First-principles data

Calculations on an S atom (in C2H5S; bonded to C, and to Si of the surface) of reacted EtSH (split into C2H5S (on Si) and H (on Si)) on bare Si(111) reconstructed 2×2 with adatoms and rest atoms (coverage 0.65 per nm²) with HSE06 ΔSCF on r2SCAN+rVV10 geometries (remark: its lab check passed, but had no case like this; the real surface's full reconstruction is left out; other products may be lower) yield a S 2p3/2 core-level binding energy (CLBE, from the surface's pre-adsorption vacuum level, aligned to one measured peak) of 166.73 eV.